A neutral missing selenium atom (V(Se)) in HfSn2S3Se3 (R3, #146) (36-atom host supercell) was studied in rVV10, where its computed widest gap near the Fermi level equals 0.256 eV and its computed gap between filled and empty levels equals 0.000 eV.
Within HSE06+D3(BJ), ZrBr2I2 (P-1, #2) is found to have a computed widest gap near the Fermi level of 3.034 eV and a computed gap between filled and empty levels of 3.034 eV.
Within WC, In3AlP2As2 (P3m1, #156) is found to have a computed widest gap near the Fermi level of 0.399 eV and a computed gap between filled and empty levels of 0.399 eV.
Within HSE06, K2UO4 (I4/mmm) is found to have a computed widest gap near the Fermi level of 3.945 eV and a computed gap between filled and empty levels of 3.945 eV.
Antimony on the lead site (Sb(Pb)) in PbTiO3 (P2_1/m, #11) (1 in every 6 substituted) was studied in HSE06, where its computed widest gap near the Fermi level equals 2.605 eV, its computed gap between filled and empty levels equals 1.313 eV, its net spin moment of the cell equals 1 μB and its largest spin moment on one atom equals 0.688 μB.
Sn3Si5Ge8 (Pm, #6) was studied in HSE06, where its computed widest gap near the Fermi level equals 0.448 eV and its computed gap between filled and empty levels equals 0.448 eV.
Within DD-PBE0, a neutral In-on-As antisite (site 1 of 5) in In2Ga2BAs5 (Cm) (50-atom cell) is found to have a computed widest gap near the Fermi level of 0.207 eV, a computed gap between filled and empty levels of 0.000 eV, a net spin moment of the cell of 0.000 μB and a largest spin moment on one atom of 0.000 μB.
Lu substituting for Sr in SrO2 (Cmcm) (1 in 12) was studied in r2SCAN, where its computed widest gap near the Fermi level equals 1.541 eV and its computed gap between filled and empty levels equals 1.494 eV.